First-principles data

Formula & Space group & Case & Method & Remark & Result \\
\hline
Mo2SSe2Te & Cm & As substituting for Te (site 2 of 2), 1 in 4 & HSE06+D3(BJ) & doubtful & calculated widest gap in the density of states around EF 0.526 eV \\
BiInRb2Br6 & R3, No. 146 & Sr(Rb) (site 1 of 2), 1 in 6 & DD-RSH-CAM & - & calculated highest occupied to lowest unoccupied eigenvalue gap 0.000 eV; total spin magnetic moment of the cell 1 μB; maximum local spin moment 0.424 μB \\
spinel VMg2O4 & - & Ag(Mg), 1 in 8 & HISS & - & total spin magnetic moment of the cell 3 μB; maximum local spin moment 0.800 μB \\
Y3PSb2 & Fmmm, No. 69 & - & r2SCAN & - & calculated electronic band gap 0.0 eV \\